Formula & System & Theory & Quadrupole coupling eQVzz/h of ²⁷Al [MHz] & Net spin on the atom (in its Voronoi cell) [electrons] \\
\hline
w-AlN & point defect $\mathrm{Cr_{Al}}$, charge +2, spin 1/2, about Cs symmetry, nucleus: Al with 4 N at 1.87 to 1.97 Å, 3.12 Å from the atom with the most spin, mean of 2 alike & PBEsol on HSE06 geometries & 7.92 & 0.006 \\